Q: What does DFT (PBEsol) give for behierite (tantalum orthoborate) (temperature: 300)?
A: The lattice thermal conductivity along c at 300 K by the Boltzmann equation in PBEsol is 52.13 W/(m K).

Q: What does DFT (PBEsol) give for ordered Cd<sub>0.5</sub>Zn<sub>0.5</sub>Sb in P2<sub>1</sub>/c (temperature: 300)?
A: The lattice thermal conductivity along c at 300 K by the Boltzmann equation in PBEsol is 0.93 W/(m K).

Q: What does DFT (PBEsol) give for CaPbSnTe<sub>3</sub> in Imm2 (temperature: 300)?
A: The lattice thermal conductivity along c at 300 K by the Boltzmann equation in PBEsol is 1.20 W/(m K).

Q: What does DFT (PBEsol) give for Cu<sub>2</sub>SiTe<sub>3</sub> in Cc (temperature: 300)?
A: The lattice thermal conductivity along c at 300 K by the Boltzmann equation in PBEsol is 7.21 W/(m K).